Computed values

Q: What does LAK on r2SCAN geometries give for an O atom (bonded to 1 In and 2 Ga; to 1 In, 2 Ga and 1 Zn without the defect; 3.98 Å from the defect) at an O vacancy holding two H (charge 0; as two H on metals; the missing O was bonded to 2 In and 2 Zn; nearest metals In at 1.9 Å, In at 2.2 Å, Zn at 2.3 Å, Zn at 2.3 Å and Ga at 3.4 Å) in low-density amorphous InGaZnO₄ (5.24 g/cm³) (remark: such values missed their lab check; a learned potential made the glass)?
A: The quadrupole coupling C_Q of ¹⁷O is 4.19 MHz.